Simulation summary

Y3ZnAlIn (space group #139) | LDA (remark: doubtful: it includes the strain energy of another functional's geometry) | enthalpy of mixing ΔH_mix from the P4/mmm end members Y3ZnAl2 and Y3ZnIn2 9.514 meV/atom